DFT results

* TiMn3Ga2C2 in P3m1: r2SCAN average Bader charge of Ti 1.41 e, average Bader charge of Mn 0.84 e, average Bader charge of Ga -0.46 e, average Bader charge of C -1.51 e